Simulation summary

r2SCAN predicts that NbV2TiO8 [C222, orthorhombic] has a mean density of states in a window of roughly ±0.4 eV centred on EF of 0.431 states/eV per atom, a spin polarization around the Fermi energy of 98.13 % and a largest local magnetic moment (spin contribution) of 1.478 Bohr magnetons.